DFT results

Formula  System  Method  Remark  E_TS relative to the isolated neutral site and a free H atom [eV]  Final-state energy vs. neutral site plus a gas-phase H atom [eV]
GeO2/Ge(001) interface with a nearby oxygen vacancy  5.1 Å into the amorphous GeO2 from interface 2, total charge 0, reaction: Ge-Ge + a free H atom → Ge• + H-Ge, or a bridge of H  HISS  one path at one site in one model; not checked against measurements  0.04  -2.35